First-principles data

At the PBE+D3(BJ) level, ZrTe5 (Cmcm) shows a cell volume per atom of 31.8 A^3/atom.
According to MACE-MPA-0 (machine-learned potential), Ga2Al2SiGeO10 (P1) has a cell volume per atom of 12.0 A^3/atom.